[hybrid DFT (HSE06)] hafnium dioxide in P4_2/nmc, nitrogen substitutional on oxygen (NO) (remark: further charges may be stable): (3+/1+) thermodynamic transition level above the valence band edge = 2.12 eV, (3+/1+) thermodynamic transition level below the conduction band edge = 4.25 eV, (1+/1-) thermodynamic transition level above the valence band edge = 2.46 eV, (1+/1-) thermodynamic transition level below the conduction band edge = 3.90 eV
[r2SCAN with HSE06 band edges] CsTaB2O6 in Pmn2_1, silicon substitutional on boron (SiB): (1+/0) thermodynamic transition level above the valence band edge = 3.20 eV, (1+/0) thermodynamic transition level below the conduction band edge = 1.74 eV, (0/1-) thermodynamic transition level above the valence band edge = 3.35 eV, (0/1-) thermodynamic transition level below the conduction band edge = 1.59 eV